Simulation summary

We ran PBEsol on the (111) surface of Cu24Al7Sn (Fm-3m) and found that its surface energy is 1.70 J/m².

When the (110) surface of Sc2PdAu (Fm-3m) is calculated with RPBE, the adsorption energy of H by RPBE is -0.55 eV, the adsorption energy of CO by RPBE is -1.28 eV and the adsorption energy of H less that of CO by RPBE is 0.73 eV.

When the (0 0 1) face of LaSiC6 (#59) is calculated with r2SCAN+D4, the work function is 3.47 eV.

When Pr2O2(CN2) (#164) is calculated with r²SCAN, the elongation of the equilibrium shape is 1.41, the flatness of the equilibrium shape is 1, the share of the equilibrium shape on its main form of face is 92 %, the mean surface energy of the equilibrium shape is 0.69 J/m², the formation energy of a 5 nm particle is -2.130 eV per atom and the sphericity of the equilibrium shape is 0.82.

We ran r2SCAN+rVV10 on a neutral Te vacancy in BiZr4Te3 (Pmmn) (Te-rich) and found that its defect formation energy is 3.48 eV.

When Ti2Co3Si (R-3m) is calculated with r²SCAN, the density is 6.89 g/cm³, the energy above competing phases is 107 meV/atom, the cohesive energy is 5.19 eV/atom and the states at Fermi level is 0.70 per eV per atom.

When the (01-13) face of Ca7Cd4Sb4Te5 (#164) is calculated with r2SCAN+rVV10, the surface energy is 0.58 J/m².

We ran r²SCAN on TiTaW2 (#225) and found that its energy of formation is -0.01 eV per atom.

We ran r²SCAN on Hf7WC8 (#225) and found that its shear modulus is 210 GPa and its Young's modulus is 498 GPa.

We ran r2SCAN+rVV10 on La6YBiO12 (#148) and found that its shear modulus is 43 GPa and its Young's modulus is 115 GPa.

We ran r2SCAN+rVV10 on the (2 1 1) face of CuInHfS4 (#91) (remark: may be polar) and found that its surface energy is 0.79 J/m².

When SmNb3O9 (#33) is calculated with r²SCAN (remark: 4f moments left out), the net moment is 0.00 μB per atom.

We ran r²SCAN on the (0 1 0) face of Np2P2H (#72) and found that its adsorption energy of whole NH3 in r2SCAN is -0.79 eV.

When TaAg3Po4 (#215) is calculated with r2SCAN+rVV10, the net moment is 0.00 μB per atom.

We ran r2SCAN+rVV10 on La3NTe3 (#62) and found that its density is 6.30 g/cm³, its energy above competing phases is 3 meV/atom and its cohesive energy is 5.48 eV/atom.

When HfMo6S14Cl12 (C2/m) is calculated with r2SCAN+D4, the energy of formation is -1.07 eV per atom.

When the (1 0 0) face of sodium dititanate (#46) is calculated with r²SCAN, the surface energy is 0.98 J/m².

We ran r²SCAN on the (210) surface of MgAuGa (Pnma) and found that its surface energy is 0.74 J/m².

When the (0 1 3) face of LiCu5Pt6O12 (#10) is calculated with r²SCAN (remark: on (013), with the saddle 1.15 eV below the gas), the barrier to splitting gaseous H2O in r2SCAN is 0.00 eV.

When the (11-20) surface of CuScS2 (P3m1) is calculated with r²SCAN, the surface energy is 0.73 J/m².

When Y6Sc13Pt45 (R3m) is calculated with r²SCAN, the volume is 16.7 Å³ per atom.

We ran r²SCAN on the (0 0 1) face of larnite (C2S) and found that its surface energy is 0.98 J/m².

We ran r2SCAN+rVV10 on the (0 1 0) face of Zn2SnSiN4 (#33) and found that its surface energy is 1.90 J/m².

We ran r²SCAN on indium(III) arsenate (#63) and found that its density is 5.35 g/cm³, its energy above competing phases is 11 meV/atom and its cohesive energy is 4.33 eV/atom.